Calculations on the gas-phase dissociative electron attachment e⁻ + AsH2(OMe) → AsH(OMe)⁻ + H with ωB97M-V//ωB97X-D3(BJ) (remark: not checked against measurements) yield a thermochemical threshold energy at 0 K of 1.93 eV.